rhombohedral In$_{4}$N$_{2}$PAs in R3m; HSE06; density of states within about 0.2 eV of the Fermi energy 0.083 states/eV per atom
orthorhombic InSnAu$_{4}$ in Cmmm; optB86b-vdW; density of states within about 0.2 eV of the Fermi energy 0.338 states/eV per atom
V3C2N in Immm; rVV10; density of states within about 0.2 eV of the Fermi energy 0.638 states/eV per atom
hexagonal AlCuLu in P6$_{3}$mc, lattice fixed to that of LuCuSn; HISS+SOC; density of states within about 0.2 eV of the Fermi energy 0.425 states/eV per atom
B1 indium monoselenide, under uniaxial strain of +1% in the [001] direction; HSE06; density of states within about 0.2 eV of the Fermi energy 0.440 states/eV per atom; average Fermi velocity 9.200 10⁵ m/s; E(ε) − E(0) 0.512 meV per atom; longitudinal stress in uniaxial tension (+) or compression (−) 0.462 GPa
cubic InCoIrTi in F$\bar{4}$3m; HSE06; density of states within about 0.2 eV of the Fermi energy 0.263 states/eV per atom; spin polarization around the Fermi energy 97.09 %; largest atomic spin magnetic moment 1.724 Bohr magnetons
In3Te4 in R-3m, +1.5% uniaxial strain along [1-100], other dimensions held; r2SCAN+D3(BJ); density of states within about 0.2 eV of the Fermi energy 0.205 states/eV per atom; E(ε) − E(0) 1.573 meV per atom; longitudinal stress in uniaxial tension (+) or compression (−) 1.008 GPa
tetragonal FeAgSb in P4/nmm; r2SCAN-L; density of states within about 0.2 eV of the Fermi energy 0.563 states/eV per atom; spin polarization around the Fermi energy -37.80 %; largest atomic spin magnetic moment 2.670 Bohr magnetons
NbPd2Zn3 in P4mm; r2SCAN; density of states within about 0.2 eV of the Fermi energy 0.461 states/eV per atom
Ti4Ta4CrMo in P-1; HSE12; density of states within about 0.2 eV of the Fermi energy 0.735 states/eV per atom
Ta2CrIr in P4/mmm, at 4 GPa; LDA; density of states within about 0.2 eV of the Fermi energy 0.628 states/eV per atom; average Fermi velocity 4.045 10⁵ m/s
tetragonal TlTa$_{2}$ in I4/mmm; optB88-vdW; density of states within about 0.2 eV of the Fermi energy 0.697 states/eV per atom; average Fermi velocity 4.042 10⁵ m/s